KCu2AsBr6 (space group R-3); r2SCAN + SOC; valence-band spin splitting 0.00 meV; spin-splitting parameter α of the valence band 0.00 eV Å; conduction-band spin splitting 0.00 meV; spin-splitting coefficient α for conduction electrons 0.00 eV Å
Pt5AlGe (space group P4/mmm); r2SCAN; worst-axis resistivity scaling figure of merit ρ0 × λ 17.0 ×10⁻¹⁶ Ω m²